Simulation summary

DFT (r2SCAN) predicts that interstitial Ga in PaAs2 in P4/nmm has an interstitial gallium binding energy of -2.07 eV, an effective volume of one added gallium atom of 24.2 Å³ and a ΔM_tot of the cell on adding one Ga atom of 2.39 μB.